DFT results

- RbLiFe2Si4O12 (space group C2): r2SCAN+U total magnetic moment per atom 0.0 Bohr magnetons per atom
- trigonal Na<sub>2</sub>BaS<sub>2</sub> (space group P-3m1): r2SCAN+rVV10 total magnetic moment per atom 0.0 Bohr magnetons per atom